[r2SCAN meta-GGA] LuBi2O4I (P4/mmm, #123), substitutional Cd impurity at the Lu site, site fraction 1/4: a-axis length = 3.880 Å, unit-cell parameter c = 10.04 Å, average of the 8 shortest interatomic distances from the doping site = 2.434 Å, atomic volume change ΔΩ/Ω_0 = 3.529 %
[HSE06 hybrid DFT] Cs2PdSeTe (Cm, #8): a-axis length = 9.071 Å, b-axis lattice constant = 11.09 Å, unit-cell parameter c = 3.976 Å
[r2SCAN meta-GGA] Cd2Zn2SSe3 (R3m, #160), substitutional As impurity at the Se site (next to 4 Zn), site fraction 1/12: a-axis length = 4.087 Å, unit-cell parameter c = 41.14 Å, average of the 4 shortest interatomic distances from the doping site = 2.421 Å, atomic volume change ΔΩ/Ω_0 = -0.184 %
[r2SCAN meta-GGA] CuI2O6 (P21, #4), substitutional S impurity at the O site (site 3 of 6), site fraction 1/24: a-axis length = 5.626 Å, b-axis lattice constant = 5.317 Å, unit-cell parameter c = 9.291 Å, average of the 2 shortest interatomic distances from the doping site = 2.267 Å, atomic volume change ΔΩ/Ω_0 = 4.421 %
[r2SCAN meta-GGA] beta′-Mg9Si5, substitutional Ge impurity at the Si site (site 2 of 3), site fraction 1/10: a-axis length = 7.146 Å, unit-cell parameter c = 12.30 Å, average of the 7 shortest interatomic distances from the doping site = 2.758 Å, atomic volume change ΔΩ/Ω_0 = 0.279 %
[r2SCAN+D3(BJ)] Zr3S4Se2 (P-3m1, #164), substitutional Br impurity at the Se site, site fraction 1/14: a-axis length = 3.704 Å, unit-cell parameter c = 17.91 Å, average of the 3 shortest interatomic distances from the doping site = 2.835 Å, atomic volume change ΔΩ/Ω_0 = -0.016 %
[DFT (PBEsol)] MgRh2, slab cut parallel to the (10-10) plane, thickness t ≈ 13 Å: a-axis length = 5.086 Å, b-axis lattice constant = 8.315 Å, avg. NN distance r_NN = 2.626 Å, separation of the outermost nuclei along the surface normal = 11.84 Å
[r2SCAN meta-GGA] La2ScPt2 (P4/mbm, #127), substitutional Co impurity at the Pt site, site fraction 1/12: a-axis length = 7.681 Å, unit-cell parameter c = 4.186 Å, average of the 9 shortest interatomic distances from the doping site = 3.004 Å, atomic volume change ΔΩ/Ω_0 = -0.909 %
[DFT (PBEsol)] Cr3Ge (Pm-3n): a-axis length = 4.529 Å [measured: a = 4.614 Å (β-W type)]
[r2SCAN meta-GGA] SrCuO2 (Cmmm): a-axis length = 5.523 Å, b-axis lattice constant = 5.525 Å, unit-cell parameter c = 3.449 Å, ρ = 5.780 g cm⁻³, avg. NN distance r_NN = 2.116 Å, average distance between Sr and its 8 nearest neighbours = 2.605 Å [measured: SrCuO2 (Cmcm): density = 5.32 g/cm³ (single crystal, X-ray density)]
[DFT (PBEsol)] Ti3TaCoAl5 (P4mm, #99): a-axis length = 2.799 Å, unit-cell parameter c = 19.11 Å
[r2SCAN meta-GGA] orthorhombic LaTiO3 (Pnma, #62), substitutional Sn impurity at the Ti site, site fraction 1/8: a-axis length = 5.651 Å, b-axis lattice constant = 7.922 Å, unit-cell parameter c = 5.587 Å, average of the 6 shortest interatomic distances from the doping site = 2.043 Å, atomic volume change ΔΩ/Ω_0 = 1.824 %
[r2SCAN meta-GGA] Mg6CoNiAu4 (I4/mmm, #139): a-axis length = 4.585 Å, unit-cell parameter c = 18.66 Å, average distance between Ni and its 8 nearest neighbours = 2.701 Å
[r2SCAN meta-GGA] Na3Sn2F6Cl (R-3c, #167), substitutional Pb impurity at the Sn site, site fraction 1/4: a-axis length = 5.719 Å, unit-cell parameter c = 43.38 Å, average of the 3 shortest interatomic distances from the doping site = 2.200 Å, atomic volume change ΔΩ/Ω_0 = 0.807 %
[HSE06 hybrid DFT] SrSiO3 (Pna21, #33): a-axis length = 6.466 Å, b-axis lattice constant = 11.28 Å, unit-cell parameter c = 4.704 Å, ρ = 3.168 g cm⁻³, avg. NN distance r_NN = 1.769 Å, minimum distance between any two atoms = 1.597 Å [measured: SrSiO3 (monoclinic, C2/c): density = 3.65 g/cm³]
[DFT (PBEsol)] CoNiCu2 (P3m1, #156): a-axis length = 2.476 Å, unit-cell parameter c = 8.171 Å
[r2SCAN meta-GGA] Ta3Mo (I4/mmm, #139): a-axis length = 4.616 Å, unit-cell parameter c = 13.01 Å, ρ = 15.31 g cm⁻³, avg. NN distance r_NN = 2.804 Å, minimum distance between any two atoms = 2.801 Å
[DFT (PBEsol)] Ca3RhZn3 (P-1), Zr substituting for Ca (8-fold site), 1 in 12: a-axis length = 3.975 Å, b-axis lattice constant = 5.740 Å, unit-cell parameter c = 14.70 Å, average of the 8 shortest interatomic distances from the doping site = 2.916 Å, atomic volume change ΔΩ/Ω_0 = -2.434 %
[r2SCAN+D3(BJ)] Sn2Pt2S5Se3 (P3m1, #156): a-axis length = 3.664 Å, unit-cell parameter c = 22.38 Å
[r2SCAN meta-GGA] RhPt4Pd7 (P-3m1), Zn substituting for Pd (site 4 of 4), 14.3% Zn: a-axis length = 2.762 Å, unit-cell parameter c = 26.87 Å, average of the 12 shortest interatomic distances from the doping site = 2.682 Å, atomic volume change ΔΩ/Ω_0 = -0.855 %
[r2SCAN meta-GGA] InAl6P4As3 (R3m), S substituting for P (site 3 of 4), 1 in 12: a-axis length = 3.976 Å, unit-cell parameter c = 68.18 Å, average of the 4 shortest interatomic distances from the doping site = 2.522 Å, atomic volume change ΔΩ/Ω_0 = -0.024 %
[DFT (PBEsol)] Ba2GaAsP (Pmmn, #59): a-axis length = 4.425 Å, b-axis lattice constant = 8.460 Å, unit-cell parameter c = 7.881 Å
[DFT (PBEsol)] MgHgO2 (R-3m, #166): a-axis length = 3.200 Å, unit-cell parameter c = 17.98 Å, ρ = 8.026 g cm⁻³, avg. NN distance r_NN = 2.006 Å, average distance between Mg and its 6 nearest neighbours = 2.113 Å
[r2SCAN meta-GGA] Mg2CdZn2Se5 (Imm2, #44), substitutional Sb impurity at the Se site (next to 3 Mg and 1 Zn), 10% Sb-doped (remark: doubtful): a-axis length = 4.090 Å, b-axis lattice constant = 21.06 Å, unit-cell parameter c = 6.027 Å